{"compound": "Zr4PdAu", "space_group": "P4/mmm", "method": "GGA-PBEsol", "lowest optical phonon at the zone centre (negative if imaginary) [cm⁻¹]": 60.95}
{"compound": "Ta-Cu-Al compound Ta2CuAl", "space_group": "I4/mmm", "method": "PET-OMAD-S (machine-learned potential)", "lowest optical phonon at the zone centre (negative if imaginary) [cm⁻¹]": 129.8}
{"compound": "Cd2HgSe3", "space_group": "Cc", "system": "+1.5% biaxial strain in the (001) plane", "method": "optPBE-vdW", "lowest optical phonon at the zone centre (negative if imaginary) [cm⁻¹]": 22.24}
{"compound": "cubic HfCaF6", "method": "GGA-PBEsol", "lowest optical phonon at the zone centre (negative if imaginary) [cm⁻¹]": 29.84, "mean electronic relative permittivity": 1.961, "long-wavelength refractive index (mean over directions)": 1.400, "birefringence (extraordinary less ordinary index)": 0.000}